When Ca2MgN (space group R-3m) is calculated with r2SCAN, the electrons per atom (filled shells, N 2p) is 4.9 and the band centre from the Fermi level (filled shells, N 2p) is -1.88 eV.
We ran r²SCAN+rVV10 on Rb₄Tl₂S₅ (space group P1̄) and found that its volume is 31.8 Å³ per atom.
When Mn(VO)₂(PO₄)₂·4H₂O (space group I4/m) is calculated with r²SCAN+U shifted to the HSE06 gap, the refractive index at long wavelengths is 1.71, the electronic permittivity is 2.93, the refractive index at 589 nm is 1.74, the birefringence at long wavelengths is 0.204, the birefringence at 589 nm is 0.226 and the Abbe number is 37.
We ran r2SCAN on Sr₃CaNb₂O₉ (space group P2₁/c) and found that its electron density of states mass is 1.4 m_e, its effective density of conduction states at 300 K is 4.4e+19 per cm³, its distance to the next conduction band is 0.00 eV, its hole mass is 13 m_e, its hole density of states mass is 12 m_e and its effective density of valence states at 300 K is 1e+21 per cm³.
When Sc₂W₃Si₄ (space group P2₁/c) is calculated with r2SCAN, the states at Fermi level with spin-orbit coupling is 0.29 per eV per atom and the cohesive energy with spin-orbit coupling is 6.06 eV/atom.
We ran HSE06 on Sr2BiIn3O8 (space group R3m) and found that its calculated band gap is 3.52 eV.
When Cs₂TlSb (space group Imm2) is calculated with r²SCAN+rVV10, the energy above hull is 0.0 meV/atom, the cohesive energy is 2.17 eV/atom, the density is 5.60 g/cm³ and the formation energy with spin-orbit coupling is -0.512 eV/atom.
When Ba₄Au₃ (space group C2/m) is calculated with r2SCAN, the interband ε2 (0.5 eV) is 40, the interband ε2 (0.75 eV) is 32, the interband ε2 (1 eV) is 26, the interband ε2 (1.25 eV) is 25, the interband ε2 (1.5 eV) is 16 and the interband ε2 (2 eV) is 6.6.